First-principles data

[DFT (r2SCAN)] CrPt7 (I4/mmm, no. 139), under uniaxial strain of -1.5% in the [001] direction (remark: doubtful): energy relative to the unstrained cell = 1.844 meV/atom